Simulation summary

Compound	Space group	System	Theory	Volume [Å³ per atom]
LaTiSO6	P312	-	PBE	12.5
orthorhombic WHfO5	Pmn21	(100) biaxial strain, ε = +2%	MACE-MPA-0 (machine-learned potential)	15.1
monoclinic Ta2SnMnO8	C2/m	-	PET-OMat-S (machine-learned potential)	15.1
tetragonal Pt3Co3Fe2	P4mm	uniaxial strain ε = -1% along [100]	PBEsol	12.5